Relaxed structures from a DFT study of C2H4 adsorbed on θ-TaN(0001), with a full layer of NH in the places of the next N

They can include metastable forms and reference structures, such as a clean host or a free molecule. Learned potentials proposed many of the starting structures, and made any amorphous part.

A slab (C2H16N48Ta48), relaxed in r2SCAN+rVV10 with the first 36 atoms held:
114
Lattice="10.1499 0 0 -5.0749 8.79 0 0 0 32" pbc="T T F"
Ta 0 0 5
Ta 5.075 0 5
Ta 2.537 1.465 5
Ta 7.612 1.465 5
Ta 0 2.93 5
Ta 5.075 2.93 5
Ta -2.537 4.395 5
Ta 2.537 4.395 5
Ta 0 5.86 5
Ta 5.075 5.86 5
Ta -2.537 7.325 5
Ta 2.537 7.325 5
N 3.383 0 6.44
N 8.458 0 6.44
N 0.846 1.465 6.44
N 5.921 1.465 6.44
N -1.692 2.93 6.44
N 3.383 2.93 6.44
N 0.846 4.395 6.44
N 5.921 4.395 6.44
N -1.692 5.86 6.44
N 3.383 5.86 6.44
N -4.229 7.325 6.44
N 0.846 7.325 6.44
Ta 0 0 7.88
Ta 5.075 0 7.88
Ta 2.537 1.465 7.88
Ta 7.612 1.465 7.88
Ta 0 2.93 7.88
Ta 5.075 2.93 7.88
Ta -2.537 4.395 7.88
Ta 2.537 4.395 7.88
Ta 0 5.86 7.88
Ta 5.075 5.86 7.88
Ta -2.537 7.325 7.88
Ta 2.537 7.325 7.88
N 3.383 -0.001 9.313
N 8.458 -0.001 9.313
N 0.845 1.464 9.313
N 5.92 1.464 9.313
N 3.382 2.93 9.312
N 8.458 2.929 9.313
N 0.845 4.395 9.313
N 5.92 4.395 9.312
N -1.692 5.86 9.313
N 3.383 5.86 9.313
N -4.229 7.324 9.313
N 0.845 7.324 9.313
Ta 2.536 1.463 10.77
Ta 7.611 1.463 10.77
Ta -0.002 2.929 10.77
Ta 5.073 2.928 10.769
Ta 2.536 4.394 10.77
Ta 7.611 4.393 10.769
Ta -0.002 5.859 10.77
Ta 5.074 5.859 10.77
Ta -2.538 7.324 10.771
Ta 2.536 7.324 10.77
Ta -0.001 8.788 10.771
Ta 5.074 8.788 10.77
N 3.383 -0.001 12.177
N 8.459 -0.001 12.175
N 0.845 1.465 12.174
N 5.919 1.463 12.176
N 3.381 2.93 12.174
N 8.457 2.927 12.174
N 0.844 4.394 12.175
N 5.918 4.394 12.173
N -1.694 5.858 12.176
N 3.383 5.859 12.175
N -4.228 7.324 12.176
N 0.846 7.323 12.176
Ta 2.535 1.464 13.634
Ta 7.61 1.461 13.639
Ta -0.004 2.928 13.638
Ta 5.071 2.928 13.634
Ta 2.534 4.395 13.638
Ta 7.608 4.39 13.633
Ta -0.004 5.858 13.638
Ta 5.074 5.859 13.638
Ta -2.536 7.324 13.643
Ta 2.538 7.324 13.635
Ta -5.074 8.788 13.638
Ta 0 8.785 13.644
N 3.381 0.008 14.873
N 8.461 0 14.872
N 0.846 1.467 14.87
N 5.92 1.471 14.872
N 3.383 2.932 14.869
N 8.457 2.931 14.871
N 0.845 4.395 14.872
N 5.92 4.395 14.869
N -1.695 5.852 14.871
N 3.383 5.861 14.871
N -4.229 7.326 14.874
N 0.852 7.32 14.871
H 8.473 0.002 15.884
H 3.377 0.06 15.883
H 0.855 1.475 15.882
H 5.904 1.517 15.882
H -1.688 2.938 15.883
H 3.386 2.936 15.881
H 0.852 4.401 15.884
H 5.919 4.398 15.881
H -1.717 5.795 15.88
H 3.385 5.865 15.883
H -4.23 7.333 15.886
H 0.893 7.286 15.88
H -0.942 7.25 17.151
H 6 0.014 17.461
C -0.682 7.624 18.136
C 0.328 8.467 18.302
H -1.282 7.282 18.971
H 5.673 0.06 19.28

A slab (C2H16N48Ta48), relaxed in r2SCAN+rVV10 with the first 36 atoms held:
114
Lattice="10.1499 0 0 -5.0749 8.79 0 0 0 32" pbc="T T F"
Ta 0 0 5
Ta 5.075 0 5
Ta 2.537 1.465 5
Ta 7.612 1.465 5
Ta 0 2.93 5
Ta 5.075 2.93 5
Ta -2.537 4.395 5
Ta 2.537 4.395 5
Ta 0 5.86 5
Ta 5.075 5.86 5
Ta -2.537 7.325 5
Ta 2.537 7.325 5
N 3.383 0 6.44
N 8.458 0 6.44
N 0.846 1.465 6.44
N 5.921 1.465 6.44
N -1.692 2.93 6.44
N 3.383 2.93 6.44
N 0.846 4.395 6.44
N 5.921 4.395 6.44
N -1.692 5.86 6.44
N 3.383 5.86 6.44
N -4.229 7.325 6.44
N 0.846 7.325 6.44
Ta 0 0 7.88
Ta 5.075 0 7.88
Ta 2.537 1.465 7.88
Ta 7.612 1.465 7.88
Ta 0 2.93 7.88
Ta 5.075 2.93 7.88
Ta -2.537 4.395 7.88
Ta 2.537 4.395 7.88
Ta 0 5.86 7.88
Ta 5.075 5.86 7.88
Ta -2.537 7.325 7.88
Ta 2.537 7.325 7.88
N 3.383 -0.001 9.313
N 8.458 -0.001 9.313
N 0.846 1.465 9.313
N 5.92 1.464 9.313
N -1.692 2.929 9.313
N 3.383 2.929 9.313
N 0.846 4.395 9.313
N 5.921 4.394 9.313
N -1.692 5.859 9.313
N 3.383 5.86 9.313
N -4.229 7.324 9.313
N 0.846 7.324 9.313
Ta 2.537 1.464 10.77
Ta 7.611 1.464 10.77
Ta -0.001 2.929 10.77
Ta 5.074 2.929 10.77
Ta 2.537 4.394 10.77
Ta 7.612 4.394 10.77
Ta 0 5.859 10.771
Ta 5.074 5.858 10.771
Ta -2.538 7.323 10.77
Ta 2.537 7.323 10.771
Ta -0.001 8.788 10.77
Ta 5.074 8.788 10.769
N 0.845 1.464 12.174
N 5.92 1.464 12.175
N 3.383 2.929 12.175
N 8.458 2.929 12.175
N 0.845 4.394 12.175
N 5.92 4.394 12.176
N -1.692 5.859 12.175
N 3.383 5.859 12.176
N -4.229 7.324 12.175
N 0.846 7.324 12.176
N -1.692 8.789 12.175
N 3.383 8.789 12.175
Ta 2.536 1.463 13.638
Ta 7.61 1.463 13.638
Ta -0.001 2.928 13.638
Ta 5.073 2.928 13.639
Ta 2.537 4.393 13.637
Ta 7.612 4.393 13.638
Ta 0 5.858 13.639
Ta 5.075 5.859 13.641
Ta -2.537 7.322 13.638
Ta 2.537 7.324 13.64
Ta -0.001 8.788 13.638
Ta 5.074 8.788 13.633
N 3.383 0.001 14.872
N 8.461 0.003 14.868
N 0.846 1.465 14.87
N 5.921 1.466 14.873
N -1.69 2.93 14.872
N 3.384 2.931 14.872
N 0.847 4.395 14.872
N 5.922 4.394 14.874
N -1.69 5.86 14.872
N 3.383 5.86 14.872
N -4.226 7.329 14.868
N 0.845 7.326 14.874
H 3.383 0.008 15.884
H 8.498 0.007 15.88
H 0.842 1.46 15.882
H 5.927 1.47 15.884
H -1.684 2.932 15.884
H 3.384 2.933 15.884
H 0.848 4.395 15.884
H 5.938 4.383 15.886
H -1.689 5.867 15.884
H 3.376 5.851 15.883
H 0.832 7.335 15.886
H -4.236 7.364 15.879
H 4.917 6.054 17.536
H 2.731 7.187 17.601
C 4.726 6.882 18.211
C 3.549 7.491 18.247
H 5.545 7.187 18.852
H 3.358 8.32 18.92

A slab (C2H16N48Ta48), relaxed in r2SCAN+rVV10 with the first 36 atoms held:
114
Lattice="10.1499 0 0 -5.0749 8.79 0 0 0 32" pbc="T T F"
Ta 0 0 5
Ta 5.075 0 5
Ta 2.537 1.465 5
Ta 7.612 1.465 5
Ta 0 2.93 5
Ta 5.075 2.93 5
Ta -2.537 4.395 5
Ta 2.537 4.395 5
Ta 0 5.86 5
Ta 5.075 5.86 5
Ta -2.537 7.325 5
Ta 2.537 7.325 5
N 3.383 0 6.44
N 8.458 0 6.44
N 0.846 1.465 6.44
N 5.921 1.465 6.44
N -1.692 2.93 6.44
N 3.383 2.93 6.44
N 0.846 4.395 6.44
N 5.921 4.395 6.44
N -1.692 5.86 6.44
N 3.383 5.86 6.44
N -4.229 7.325 6.44
N 0.846 7.325 6.44
Ta 0 0 7.88
Ta 5.075 0 7.88
Ta 2.537 1.465 7.88
Ta 7.612 1.465 7.88
Ta 0 2.93 7.88
Ta 5.075 2.93 7.88
Ta -2.537 4.395 7.88
Ta 2.537 4.395 7.88
Ta 0 5.86 7.88
Ta 5.075 5.86 7.88
Ta -2.537 7.325 7.88
Ta 2.537 7.325 7.88
N 3.383 -0.001 9.313
N 8.458 -0.001 9.313
N 0.845 1.465 9.313
N 5.92 1.464 9.313
N -1.692 2.93 9.313
N 3.383 2.929 9.312
N 0.845 4.394 9.313
N 5.921 4.395 9.313
N -1.692 5.859 9.313
N 3.383 5.86 9.312
N -4.229 7.325 9.313
N 0.845 7.324 9.313
Ta 10.149 -0.001 10.77
Ta 2.536 1.464 10.77
Ta 7.611 1.464 10.77
Ta -0.002 2.929 10.771
Ta 5.075 2.928 10.769
Ta 2.537 4.393 10.769
Ta 7.612 4.394 10.772
Ta -0.001 5.858 10.77
Ta 5.075 5.859 10.77
Ta -2.539 7.323 10.77
Ta 2.537 7.323 10.77
Ta -0.001 8.788 10.77
N 0.844 1.466 12.176
N 5.92 1.462 12.174
N 3.383 2.928 12.173
N 8.457 2.93 12.178
N 0.846 4.394 12.175
N 5.92 4.394 12.175
N -1.693 5.859 12.177
N 3.384 5.86 12.174
N -4.23 7.326 12.175
N 0.845 7.323 12.175
N -1.693 8.789 12.175
N 3.382 8.789 12.175
Ta 10.147 0.001 13.639
Ta 2.535 1.463 13.638
Ta 7.61 1.463 13.636
Ta -0.003 2.931 13.643
Ta 5.075 2.925 13.633
Ta 2.54 4.392 13.633
Ta 7.611 4.395 13.647
Ta -0.001 5.856 13.637
Ta 5.076 5.86 13.636
Ta -2.54 7.324 13.637
Ta 2.536 7.322 13.638
Ta -0.002 8.785 13.638
N 3.384 0.001 14.871
N 8.458 0.001 14.871
N 0.847 1.466 14.874
N 5.92 1.464 14.869
N 3.385 2.931 14.869
N 8.455 2.926 14.876
N 0.855 4.398 14.87
N 5.912 4.394 14.871
N -1.689 5.867 14.873
N 3.384 5.859 14.87
N -4.23 7.328 14.871
N 0.847 7.324 14.872
H 3.388 0.004 15.883
H 8.46 0.009 15.883
H 0.85 1.467 15.886
H 5.924 1.47 15.881
H 3.389 2.935 15.881
H 8.443 2.901 15.887
H 0.919 4.417 15.878
H 5.848 4.377 15.88
H -1.663 5.912 15.883
H 3.387 5.867 15.882
H -4.224 7.335 15.883
H 0.848 7.332 15.884
H -0.483 4.258 17.334
H 7.274 4.708 17.273
C -2.351 4.619 18.219
C -1.048 4.374 18.252
H 7.214 4.739 19.124
H -0.504 4.282 19.185

A slab (C2H16N48Ta48), relaxed in rev-vdW-DF2 with the first 36 atoms held:
114
Lattice="10.1844 0 0 -5.0922 8.8199 0 0 0 32.1088" pbc="T T F"
Ta 0 0 5.017
Ta 5.092 0 5.017
Ta 2.546 1.47 5.017
Ta 7.638 1.47 5.017
Ta 0 2.94 5.017
Ta 5.092 2.94 5.017
Ta -2.546 4.41 5.017
Ta 2.546 4.41 5.017
Ta 0 5.88 5.017
Ta 5.092 5.88 5.017
Ta -2.546 7.35 5.017
Ta 2.546 7.35 5.017
N 3.394 0 6.462
N 8.487 0 6.462
N 0.849 1.47 6.462
N 5.941 1.47 6.462
N -1.698 2.94 6.462
N 3.395 2.94 6.462
N 0.849 4.41 6.462
N 5.941 4.41 6.462
N -1.698 5.88 6.462
N 3.394 5.88 6.462
N -4.243 7.35 6.462
N 0.849 7.35 6.462
Ta 0 0 7.907
Ta 5.092 0 7.907
Ta 2.546 1.47 7.907
Ta 7.638 1.47 7.907
Ta 0 2.94 7.907
Ta 5.092 2.94 7.907
Ta -2.546 4.41 7.907
Ta 2.546 4.41 7.907
Ta 0 5.88 7.907
Ta 5.092 5.88 7.907
Ta -2.546 7.35 7.907
Ta 2.546 7.35 7.907
N 3.394 0 9.345
N 8.487 0 9.344
N 0.849 1.47 9.345
N 5.94 1.47 9.345
N -1.698 2.94 9.345
N 3.395 2.94 9.345
N 0.849 4.41 9.345
N 5.941 4.41 9.345
N -1.698 5.88 9.345
N 3.394 5.88 9.344
N -4.243 7.35 9.344
N 0.848 7.35 9.345
Ta 0 -0.001 10.806
Ta 2.546 1.469 10.807
Ta 7.637 1.47 10.806
Ta 0 2.94 10.806
Ta 5.092 2.939 10.807
Ta 2.546 4.409 10.806
Ta 7.638 4.409 10.807
Ta -0.001 5.879 10.807
Ta 5.092 5.879 10.806
Ta -2.547 7.349 10.806
Ta 2.545 7.349 10.806
Ta -0.001 8.819 10.806
N 3.394 -0.001 12.215
N 8.487 0 12.214
N 0.849 1.47 12.215
N 5.94 1.47 12.216
N -1.697 2.94 12.216
N 3.396 2.94 12.217
N 0.849 4.41 12.215
N 5.941 4.41 12.217
N -1.698 5.879 12.217
N 3.394 5.881 12.214
N 0.848 7.35 12.215
N -4.244 7.351 12.214
Ta -0.001 0 13.682
Ta 2.546 1.469 13.682
Ta 7.637 1.469 13.678
Ta 0.001 2.94 13.681
Ta 5.093 2.938 13.688
Ta 2.547 4.41 13.682
Ta 7.638 4.407 13.687
Ta -0.001 5.878 13.683
Ta 5.091 5.88 13.677
Ta -2.548 7.348 13.682
Ta 2.544 7.35 13.682
Ta -0.002 8.818 13.681
N 3.394 0 14.922
N 8.487 0.002 14.921
N 0.849 1.472 14.922
N 5.944 1.466 14.922
N -1.693 2.937 14.921
N 3.392 2.942 14.925
N 0.851 4.411 14.922
N 5.939 4.417 14.921
N -1.697 5.883 14.926
N 3.396 5.882 14.921
N -4.244 7.351 14.921
N 0.849 7.351 14.922
H 3.398 0.004 15.944
H 8.489 0.008 15.943
H 5.976 1.441 15.942
H 0.849 1.474 15.944
H 8.506 2.904 15.942
H 3.366 2.951 15.946
H 0.854 4.416 15.944
H 5.915 4.474 15.939
H -1.686 5.908 15.947
H 3.402 5.889 15.942
H -4.245 7.354 15.942
H 0.856 7.358 15.944
H 5.3 2.926 17.389
H 7.477 4.105 17.468
C 5.81 3.123 18.336
C 6.981 3.757 18.378
H 5.312 2.778 19.244
H 7.491 3.959 19.322

A slab (C2H16N48Ta48), relaxed in vdW-DF2 with the first 36 atoms held:
114
Lattice="10.427 0 0 -5.2135 9.03 0 0 0 32.8736" pbc="T T F"
Ta 0 0 5.137
Ta 5.214 0 5.137
Ta 2.606 1.505 5.137
Ta 7.82 1.505 5.137
Ta 0 3.01 5.137
Ta 5.214 3.01 5.137
Ta -2.606 4.515 5.137
Ta 2.606 4.515 5.137
Ta 0 6.02 5.137
Ta 5.213 6.02 5.137
Ta -2.606 7.525 5.137
Ta 2.606 7.525 5.137
N 3.475 0 6.616
N 8.689 0 6.616
N 0.869 1.505 6.616
N 6.083 1.505 6.616
N -1.738 3.01 6.616
N 3.475 3.01 6.616
N 0.869 4.515 6.616
N 6.083 4.515 6.616
N -1.738 6.02 6.616
N 3.475 6.02 6.616
N -4.345 7.525 6.616
N 0.869 7.525 6.616
Ta 0 0 8.095
Ta 5.214 0 8.095
Ta 2.606 1.505 8.095
Ta 7.82 1.505 8.095
Ta 0 3.01 8.095
Ta 5.214 3.01 8.095
Ta -2.606 4.515 8.095
Ta 2.606 4.515 8.095
Ta 0 6.02 8.095
Ta 5.213 6.02 8.095
Ta -2.606 7.525 8.095
Ta 2.606 7.525 8.095
N 3.475 0 9.566
N 8.689 -0.001 9.566
N 0.869 1.505 9.566
N 6.082 1.505 9.566
N -1.738 3.01 9.566
N 3.475 3.01 9.566
N 0.869 4.515 9.566
N 6.082 4.514 9.566
N -1.738 6.019 9.566
N 3.475 6.019 9.566
N -4.345 7.525 9.566
N 0.868 7.524 9.566
Ta 10.426 -0.001 11.065
Ta 2.606 1.504 11.065
Ta 7.819 1.504 11.064
Ta -0.001 3.009 11.065
Ta 5.213 3.009 11.066
Ta 2.606 4.514 11.065
Ta 7.82 4.514 11.066
Ta -0.001 6.019 11.065
Ta 5.213 6.019 11.064
Ta -2.608 7.524 11.065
Ta 2.606 7.524 11.065
Ta -0.001 9.029 11.065
N 3.475 -0.001 12.506
N 8.689 -0.001 12.506
N 0.869 1.505 12.506
N 6.082 1.504 12.507
N -1.738 3.01 12.507
N 3.476 3.01 12.508
N 0.869 4.514 12.506
N 6.082 4.515 12.508
N -1.739 6.019 12.508
N 3.475 6.02 12.506
N -4.345 7.525 12.505
N 0.868 7.524 12.506
Ta 10.426 0 14.01
Ta 2.607 1.504 14.011
Ta 7.819 1.504 14.007
Ta 0 3.01 14.01
Ta 5.214 3.008 14.013
Ta 2.607 4.514 14.011
Ta 7.82 4.513 14.015
Ta -0.001 6.018 14.01
Ta 5.212 6.02 14.006
Ta -2.609 7.523 14.01
Ta 2.605 7.524 14.01
Ta -0.003 9.028 14.009
N 3.475 0 15.26
N 8.689 0.001 15.259
N 0.869 1.506 15.26
N 6.084 1.501 15.259
N -1.735 3.007 15.26
N 3.475 3.012 15.263
N 0.87 4.516 15.26
N 6.079 4.521 15.259
N -1.737 6.024 15.263
N 3.477 6.021 15.259
N -4.345 7.526 15.258
N 0.869 7.526 15.26
H 3.477 0.002 16.277
H 8.691 0.006 16.276
H 0.868 1.508 16.277
H 6.101 1.48 16.276
H 3.468 3.017 16.28
H 8.702 2.98 16.276
H 0.874 4.518 16.277
H 6.054 4.56 16.273
H 3.482 6.026 16.276
H -1.726 6.052 16.279
H -4.347 7.527 16.276
H 0.874 7.53 16.277
H 7.849 4.444 17.775
H 5.864 2.976 17.925
C 7.481 4.079 18.727
C 6.411 3.287 18.808
H -2.402 4.392 19.61
H 6.041 2.924 19.759
